First-principles data

HfZrO4 (hafnium zirconium oxide) (Pc, monoclinic), defect pair of W substituting for Hf and a vacancy on the O sublattice, polar orthorhombic phase, Hf and Zr in alternate (001) planes, charge -1, spin 1/2, on the O site with 1 Hf and 2 Zr at a mean 2.11 Å, about C1 symmetry, nucleus: O with 1 Hf at 2.06 Å, 1 W at 2.06 Å and 1 Zr at 2.26 Å, 2.06 Å from the atom with the most spin / PBEsol on HSE06 geometries (remark: this charge is never the stable one; the ground state is unsure) / Fermi contact hyperfine coupling a_iso of ¹⁷O: -1.71 MHz / anisotropic part b of the ¹⁷O hyperfine interaction (A∥ = a_iso + 2b): -6.80 MHz / spin-up minus spin-down electron count in the atom's Voronoi cell: 0.062 electrons
alpha-Al2O3 (R-3c), C on O's site next to interstitial Cu, charge +1, spin 1, about C1 symmetry, nucleus: O with 4 Al at 1.85 to 2.15 Å and 1 Cu at 1.98 Å, 2.88 Å from the atom with the most spin / HSE06 / Fermi contact hyperfine coupling a_iso of ¹⁷O: -19.0 MHz / anisotropic part b of the ¹⁷O hyperfine interaction (A∥ = a_iso + 2b): -6.55 MHz / eQV_zz/h at the ¹⁷O nucleus: 1.39 MHz / asymmetry parameter η: 0.22 / spin-up minus spin-down electron count in the atom's Voronoi cell: 0.067 electrons / local s-channel spin population (PAW-sphere projection): 0.005 electrons